Computed values

Formula, Symmetry, Case, Functional, Remark, Result
tetragonal (P42/nmc) Hf0.5Zr0.5O2 doped with 12.5 at.% Ti (cation basis), -, "clamped to the polar phase's (001) plane at -2% biaxial strain, in its own lowest orientation, one quasi-random Hf14Zr14Ti4O64 cell", r2SCAN+rVV10, "not checked against measurements; the tetragonal cell is distorted, and is tetragonal only on average", tr(ε∞)/3 5.02
tetragonal lead titanate, P4mm, Er dopant on a Ti site (Er_Ti), HSE06, this charge state isn't settled, Er–O nearest-neighbour bond length for charge +1 2.14 Å; displacement of Er from the lattice site in charge state +1 0.06 Å; Er–O nearest-neighbour bond length for charge -1 2.09 Å; displacement of Er from the lattice site in charge state -1 0.08 Å
fourth intermediate in the aqueous cleavage of the Ge-N bond of GeF3-NH2 (a cluster model of the oxidised surface of a nitride of Ge) by HF2⁻, -, "3 further explicit waters, etchant at 1 mol/L, associative path; at this point: adduct", ωB97M-V/SMD//B3LYP-D4, -, "Ge(central)–N(leaving) Wiberg index 0.48; intrinsic atomic orbital partial charge on the central germanium atom 1.83 e; IAO partial charge of the leaving nitrogen atom -0.75 e; WBI(Ge–O, new bond) 0.54"
hexagonal La2O3, P-3m1, "Si on La's site next to interstitial H, charge +1, spin 1/2, about C1 symmetry, nucleus: La with 7 O at 2.32 to 2.86 Å, 3.79 Å from the atom with the most spin", DD-PBE0 on HSE06 geometries, "hardly checked against measurements for such a metal; this charge is never the stable one; probably depends on the cell's size; the orbital term is left out, and may be large; the isotropic part lacks core polarization", ¹³⁹La Fermi contact hyperfine coupling 83.9 MHz; b(¹³⁹La) (A∥ = a_iso + 2b) 4.93 MHz
wurtzite AlN co-doped with Zn (8.33% of cation sites) and Hf (8.33% of cation sites), -, "(0001) film at -2% biaxial strain, one quasi-random Al40Zn4Hf4N48 cell, lowest unconstrained path found for polarization reversal in 48 formula units", HSE06 on r2SCAN+rVV10 geometries, not checked against measurements, ferroelectric switching barrier 90.0 meV per formula unit
4H-silicon carbide, -, "Ga–H defect pair (Ga_Si–H_i), on the quasi-cubic site of Si, net spin 1 μB at charge -1 and 0 μB at charge -2", DD-r2SCAN, one charge is never the lowest (negative U); the pair isn't bound at some charges, "configuration-coordinate difference ΔQ between the q = -1 and q = -2 equilibrium geometries 1.14 amu^½ Å; largest atom displacement on changing charge state, -1/-2 0.22 Å"
I atom on Cp-precovered (1.9 nm⁻²) Co/Si-terminated CoSi(100), -, 1.56 nm² cell, rev-vdW-DF2, this method missed its lab check on clean surfaces; the clean surface's cell may differ in width, change in E_ads with respect to the pristine surface (positive = less strongly bound) -0.10 eV
amorphous Al2O3 on (-201) β-Ga2O3, -, "O vacancy (charge 0; 0.8 Å into the β-Ga2O3 from the interface; nearest its centre are Ga at 1.5 Å, Ga at 1.9 Å and Ga at 2.3 Å) in a stack", PBEsol on HSE06 geometries, atoms' shifts narrowly missed their lab check; one small model of the interface; the glass has partly ordered, initial-state O 1s BE shift due to the defect for the atom with the lower of 2 distinct values 2.9 Å from its center -0.02 eV; initial-state O 1s BE shift due to the defect for the atom with the higher of 2 distinct values 2.9 Å from its center 0.26 eV; initial-state O 1s BE shift due to the defect for the atom with the lower of 2 distinct values 3.0 Å from its center -0.28 eV; initial-state O 1s BE shift due to the defect for the atom with the higher of 2 distinct values 3.0 Å from its center 0.18 eV; average initial-state O 1s BE shift due to the defect for 3 atoms 3.1 Å from its center 0.00 eV; initial-state shift in the 2p binding energy of one aluminum atom caused by the defect centered 3.1 Å away 0.03 eV
Zn segregated to the (21-31) twin boundary in hexagonal close-packed Ru, -, "substituting for Ru, 1.07 solute atoms per nm²", LAK + Landauer transport, the same calculation in r2SCAN missed its lab check on pure metals' clean boundaries; may not be converged, increase in resistance-area product over the clean boundary 0.050 fΩ m²; specific resistance (resistance × area) 0.829 fΩ m²; average electron reflection coefficient 55.7 %; Landauer conductance per unit area 0.6728 ×10¹⁵ S/m²
tungsten (W), Pm-3n, "A15 structure, in tension along [110], other stresses relaxed", r2SCAN, -, "lowest vibrational frequency of a small supercell strained 10% in tension (rigid translations removed, imaginary shown as negative) 2.19 THz; lowest vibrational frequency of a small supercell strained 15% in tension (rigid translations removed, imaginary shown as negative) 1.00 THz"
gaseous Sn(tBu)(NMe2)3, -, name: (tert-butyl)tris(dimethylamido)tin, binary-encounter-Bethe (BEB) theory on G0W0 levels//ωB97X-D3(BJ), not checked against measurements, total electron-impact ionization cross section at 50 eV 40.8 Å²; total electron-impact ionization cross section at 70 eV 42.7 Å²; total electron-impact ionization cross section at 100 eV 41.2 Å²; total electron-impact ionization cross section at 200 eV 32.2 Å²; total electron-impact ionization cross section at 500 eV 18.7 Å²; total electron-impact ionization cross section at 1000 eV 11.3 Å²
amorphous gallium zinc oxide with an atomic Ga:Zn ratio of 2:1, -, "O atom (bonded to 2 Ga and 1 Zn; 3.94 Å from the defect) at an O vacancy (charge +2; the missing O was bonded to 2 Ga and 1 Zn; nearest metals Zn at 1.8 Å, Ga at 2.1 Å, Ga at 2.6 Å, Zn at 3.0 Å and Ga at 3.3 Å)", r2SCAN, "not checked against measurements; a learned potential made the glass; without the cell's charged background, about 0.2 eV higher per unit of positive charge; with the core hole its sign may differ", initial-state O 1s core-level binding energy shift relative to the O average in the defect-free film 0.21 eV; initial-state O 1s core-level binding energy shift relative to the same atom in the defect-free structure -0.01 eV
hydroxylated monoclinic HfO2 (001) facet with 7.6 μ-OH groups per nm², -, "N atom (in C7H11HfN; bonded to 2 C and Hf, and to Hf of the surface) of the adsorbed product of the step O-H* + O-Hf(C5H5)(NMe2)2* → (O)2Hf(C5H5)(NMe2)* + HNMe2 (earlier: HfCp(NMe2)3 binds at O-H and loses NMe2 as HNMe2), coverage 0.95 per nm²", r2SCAN ΔSCF on r2SCAN+rVV10 geometries, not checked against measurements; the product may have lower forms, "nitrogen 1s core-electron binding-energy shift relative to N bonded to 2 C and Hf in gaseous HfCp(NMe2)3, averaged over 3 such atoms 0.09 eV; initial-state component of the N 1s core-level shift (CLS) with respect to N bonded to 2 C and Hf in the free HfCp(NMe2)3 molecule, averaged over the 3 such atoms 1.02 eV; final-state (screening) part of the N 1s shift relative to N bonded to 2 C and Hf in gaseous HfCp(NMe2)3, a mean over 3 such atoms -0.93 eV"
wurtzite AlN, P63mc, "Si on Al's site next to Ti on Al's site, charge -1, spin 3/2, about C1 symmetry, nucleus: Al with 4 N at 1.85 to 1.91 Å, 5.24 Å from the atom with the most spin", HSE06, -, e²qQ/h of ²⁷Al -3.35 MHz; EFG asymmetry parameter η 0.68; site spin magnetisation (Voronoi-cell integration) 0.017 electrons; atomic s spin population ρs (PAW sphere) 0.006 electrons; local p-channel spin population (PAW-sphere projection) 0.005 electrons; d-projected spin magnetization within the atom's PAW sphere 0.001 electrons
the gas-phase dissociative ionization e⁻ + Nb(NtBu)Br → NbBr + NtBu⁺ (rearranged) + 2 e⁻, -, -, CCSD(T)//ωB97X-D3(BJ), not checked against measurements; some of this molecule's thresholds have a large triples correction, thermodynamic energy threshold E_thr at 0 K 11.92 eV
niobium (Nb), Im-3m, "substitutional P on the Nb site at the 1/2⟨111⟩ screw dislocation, Burgers vector 1/2⟨111⟩, line along ⟨111⟩, one defect per 8.5 Å of line", RPBE on PBEsol geometries, the same calculation in r2SCAN missed its lab check in other metals, binding energy to the dislocation (positive = attractive) 0.59 eV
a shorted capacitor of wurtzite Al0.67Sc0.33N (0001) between Pt(111) electrodes, -, "8 cation planes thick, ordered alloy with zigzag chains of the rarer cation, fcc Pt strained to fit the film, abrupt single-domain model, with Ru in place of the metal of the electrode's first plane at its top interface, polarized toward the top interface", HSE06 band edges on the r2SCAN+rVV10 line-up, this method missed its lab check, EC − EF at the interface that the polarisation points away from 2.16 eV; n-type Schottky barrier with polarisation pointing towards the interface 2.18 eV; depth of the valence-band maximum below the electrode Fermi level (P away from the interface) 2.04 eV; Φp (P pointing toward the interface) 2.01 eV
amorphous In-Ga-Zn oxide (In:Ga:Zn = 3:1:2), -, "H atom (neighbours Ga at 1.64 Å (which has 4 O), In at 2.16 Å (5 O); nearest O at 2.42 and 2.56 Å) at an O vacancy with one H 2.0 Å away (charge -1; as H on metal; the missing O was bonded to 3 In; the metals nearest to the vacant site are In at 1.7 Å, In at 1.7 Å, In at 2.2 Å, Ga at 3.6 Å and Ga at 3.6 Å)", LAK on r2SCAN geometries, "such values missed their lab check, which had only other elements; a learned potential made the glass; metals trap two of the electrons, and in HSE06 such forms are almost never as stable as charge +1", ²H NMR quadrupolar coupling parameter C_Q 0.058 MHz; EFG asymmetry parameter η 0.34
reaction Ni(CH2CHCH2)2* → Ni(CH2CHCH2)* + CH2CHCH2* on Ni-terminated δ-Ni2Si(100) (axes b < a < c) precovered with 4.8 I per nm², -, 1.05 nm² cell, optB88-vdW//rev-vdW-DF2, "the same calculation in rev-vdW-DF2 missed its lab check on clean surfaces' barriers; close to its periodic image, so may depend on the cell's size; the layer rearranges into a higher form than its reference, and a lower one may exist", activation energy from the adsorbed reactant 0.55 eV
cubic gallium phosphide, -, "Te dopant on a P site (Te_P), in its lowest form at each charge", r2SCAN, not checked against measurements, "one third of the trace of the isotropic elastic dipole tensor, Tr(P)/3, in the +1 charge state with the Fermi energy at the valence-band edge (positive if the defect expands the lattice) 9.1 eV"
substitutional Cu on Ta sites at the (10-12) twin boundary of WC-type TaN, -, one solute atom per 0.69 nm², PBEsol, not checked against measurements, "Rice-Wang change in cleavage work per impurity atom (negative when embrittling), impurity at its minimum-energy site on either cleaved surface -1.68 eV"
near-interface Ga_Hf in an a-HfO2/a-InGaZnO4 stack, -, "5.9 Å into the amorphous HfO2 from interface 2, at a site bonded to 7 O", HSE06, one site in one model, "integrated spin density in charge state -1 0.00 μB; shortest interatomic distance from the Ga atom to a bonded neighbour, O, charge state -1 1.868 Å; IAO charge on the gallium atom (q = -1) 1.06 e"
amorphous indium zinc oxide with an atomic In:Zn ratio of 5:1, -, "O atom (bonded to 4 In; 3.91 Å from the defect) at an O vacancy holding two H (charge 0; as two H on metals; the missing O was bonded to 3 In; nearest metals In at 1.8 Å, In at 2.2 Å, In at 2.3 Å, In at 3.1 Å and In at 3.3 Å)", LAK on r2SCAN geometries, such values missed their lab check; a learned potential made the glass; includes a lasting rearrangement of the glass, ¹⁷O quadrupole coupling C_Q (eQV_zz/h) 2.57 MHz
tetragonal rutile tin dioxide, -, "Zn–H defect pair (Zn_Sn–H_i), charge 0, spin 1/2, about C1 symmetry, nucleus: Sn with 6 O at 2.01 to 2.07 Å, 4.72 Å from the atom with the most spin", PBEsol on HSE06 geometries, -, site spin magnetisation (Voronoi-cell integration) -0.001 electrons